First-principles data

ordered HgS0.5Se0.5 in P-4m2 / DFT (PBEsol) / volume 27 Å³ per atom
HfNbTi2Si4 in Pmmm / DFT (PBEsol) / volume 15 Å³ per atom
Bi2Zn in I4/mmm / DFT-LDA / volume 25 Å³ per atom
ordered Sn0.25Ge0.75 in P3m1 / rev-vdW-DF2 / volume 27 Å³ per atom